Computed values

- 4H-silicon carbide, interstitial N, charge-state-specific ground-state geometry: HSE06 (remark: not checked against measurements) relaxation volume (charge +1, Fermi level at the valence band top) 10.3 Å³, relaxation volume (charge +1, Fermi level at the conduction band bottom) 10.7 Å³, slope of the formation energy with tensile biaxial strain in the (001) plane (charge +1, Fermi level at the valence band top) -321 meV/%, slope of the formation energy with tensile strain under uniaxial stress along [100] (charge +1, Fermi level at the valence band top, minimum over orientations) -171 meV/%, slope of the formation energy with tensile strain under uniaxial stress along [100] (charge +1, Fermi level at the valence band top, maximum over orientations) -38 meV/%
- C54 titanium disilicide, Al atom occupying a Ti lattice site: PBEsol (remark: not checked against measurements) relaxation volume 1.5 Å³, slope of the formation energy with tensile biaxial strain in the (001) plane 7 meV/%, slope of the formation energy with tensile strain under uniaxial stress along [100] 20 meV/%
- diamond cubic Si [Fd-3m], Sn on Si's site next to a vacancy of Si, in its lowest form at each charge: r²SCAN relaxation volume (charge -1, Fermi level at the valence band top) -10.9 Å³, relaxation volume (charge -1, Fermi level at the conduction band bottom) -8.1 Å³, slope of the formation energy with tensile biaxial strain in the (001) plane (charge -1, Fermi level at the valence band top, minimum over orientations) 70 meV/%, slope of the formation energy with tensile biaxial strain in the (001) plane (charge -1, Fermi level at the valence band top, maximum over orientations) 110 meV/%, slope of the formation energy with tensile strain under uniaxial stress along [110] (charge -1, Fermi level at the valence band top, minimum over orientations) -46 meV/%, slope of the formation energy with tensile strain under uniaxial stress along [110] (charge -1, Fermi level at the valence band top, maximum over orientations) 112 meV/%
- W (tungsten) [Im3̄m, cubic], Rh at a substitutional site: r²SCAN relaxation volume (216-site supercell) -1.6 Å³, distance from the defect atom to the nearest W atom 2.77 Å, Bader charge of the Rh defect atom -0.85 e